We ran PBE on TlInSe3 [R3m] (remark: doubtful) and found that its electronic DOS in a window of about ±0.2 eV centered on the Fermi energy is 0.200 states/eV per atom.

When PbZnSSe [Pmm2] (lattice parameters set to PbCdSSe values) is calculated with PBEsol (remark: doubtful), the electronic DOS in a window of about ±0.2 eV centered on the Fermi energy is 0.051 states/eV per atom.

When ZrMoN2 [R-3m] is calculated with PBEsol, the electronic DOS in a window of about ±0.2 eV centered on the Fermi energy is 0.532 states/eV per atom and the Fermi-surface average of v_F is 4.849 10⁵ m/s.

When AuCu2 [Fm-3m] is calculated with PBE, the electronic DOS in a window of about ±0.2 eV centered on the Fermi energy is 0.282 states/eV per atom and the Fermi-surface average of v_F is 9.144 10⁵ m/s.

When TiTaAl6 [Cmmm] (biaxially strained by -3% in the (010) plane) is calculated with LAK, the electronic DOS in a window of about ±0.2 eV centered on the Fermi energy is 0.227 states/eV per atom.

We ran PBEsol on Si4GeSn3 [Cm] (+2% uniaxial strain along [100]) and found that its electronic DOS in a window of about ±0.2 eV centered on the Fermi energy is 0.040 states/eV per atom, its strain energy E_s is 3.054 meV per atom and its tension-positive uniaxial stress is 1.931 GPa.

When Hf2Ti3N5 [I4/mmm] (+3.6% [001] uniaxial strain, lateral dimensions fixed) is calculated with PBE, the electronic DOS in a window of about ±0.2 eV centered on the Fermi energy is 0.411 states/eV per atom, the strain energy E_s is 18.95 meV per atom and the tension-positive uniaxial stress is 14.68 GPa.

We ran PBE on WVC2 [Pmm2] (+3% biaxial (001) strain at constant perpendicular cell length) and found that its electronic DOS in a window of about ±0.2 eV centered on the Fermi energy is 0.774 states/eV per atom and its Fermi-surface average of v_F is 2.903 10⁵ m/s.

When alpha-Ti [P63/mmc] is calculated with RPBE, the electronic DOS in a window of about ±0.2 eV centered on the Fermi energy is 1.107 states/eV per atom.

When Pt3In3Sn2 [Pmm2] (+0.5% biaxial strain in the (100) plane) is calculated with PBE (remark: doubtful), the electronic DOS in a window of about ±0.2 eV centered on the Fermi energy is 0.396 states/eV per atom.

When CsCl-type CuZr (biaxially strained by +2% in the (111) plane) is calculated with r2SCAN (remark: doubtful: the average over energy may be far from the value at the Fermi level itself, and can even change the other way), the electronic DOS in a window of about ±0.2 eV centered on the Fermi energy is 1.400 states/eV per atom.

We ran r2SCAN on Pt3PdGe2Si2 [Pm] (biaxially strained by -0.75% in the (010) plane) and found that its electronic DOS in a window of about ±0.2 eV centered on the Fermi energy is 0.242 states/eV per atom, its strain energy E_s is 1.215 meV per atom and its average in-plane stress (tensile positive) is -1.746 GPa.

When silver indium selenide (AgInSe2) [P4/mmm] (lattice parameters set to AgBiSe2 values) is calculated with PBE, the electronic DOS in a window of about ±0.2 eV centered on the Fermi energy is 0.494 states/eV per atom.

When V2Se5 [I4/mmm] (P = 3 GPa) is calculated with r2SCAN, the electronic DOS in a window of about ±0.2 eV centered on the Fermi energy is 0.647 states/eV per atom.

We ran PBE on manganese distannide (MnSn2) [I4/mcm] and found that its electronic DOS in a window of about ±0.2 eV centered on the Fermi energy is 0.553 states/eV per atom, its spin polarisation near the Fermi level is -34.11 % and its largest atomic spin magnetic moment is 2.132 μB. As measured, MnSn2 (I4/mcm) has an ordered moment of 2.33 μB (tetragonal, for Mn, 4.2 K).

When Ag4VO4 [I-4] is calculated with PBEsol (remark: doubtful), the electronic DOS in a window of about ±0.2 eV centered on the Fermi energy is 0.225 states/eV per atom.

We ran SCAN on BaSrNb2O6 [P4/mmm] and found that its electronic DOS in a window of about ±0.2 eV centered on the Fermi energy is 0.256 states/eV per atom.

We ran revPBE+D3(BJ) on AgCu2Sn [Pm] and found that its electronic DOS in a window of about ±0.2 eV centered on the Fermi energy is 0.251 states/eV per atom.

We ran TPSS on LaRu3Pb2 [P6/mmm] (P = 3 GPa) and found that its electronic DOS in a window of about ±0.2 eV centered on the Fermi energy is 0.994 states/eV per atom, its spin polarisation near the Fermi level is -18.49 % and its largest atomic spin magnetic moment is 0.289 μB.

We ran PW91 on PdNiGe [P4/nmm] (+3% biaxial (001) strain at constant perpendicular cell length) and found that its electronic DOS in a window of about ±0.2 eV centered on the Fermi energy is 0.191 states/eV per atom.

When alpha-tin [Fd-3m] is calculated with r²SCAN+D3(BJ), the electronic DOS in a window of about ±0.2 eV centered on the Fermi energy is 0.023 states/eV per atom.

When Sr2ZrVO6 [P4/mmm] is calculated with PBEsol, the electronic DOS in a window of about ±0.2 eV centered on the Fermi energy is 0.287 states/eV per atom, the spin polarisation near the Fermi level is 82.19 % and the largest atomic spin magnetic moment is 0.817 μB.

We ran r2SCAN on Li2ZnMnO4 [P-6m2] and found that its electronic DOS in a window of about ±0.2 eV centered on the Fermi energy is 0.459 states/eV per atom, its spin polarisation near the Fermi level is 97.45 % and its largest atomic spin magnetic moment is 3.179 μB.

We ran AM05 on rock-salt cupric oxide and found that its electronic DOS in a window of about ±0.2 eV centered on the Fermi energy is 0.716 states/eV per atom and its Fermi-surface average of v_F is 4.715 10⁵ m/s.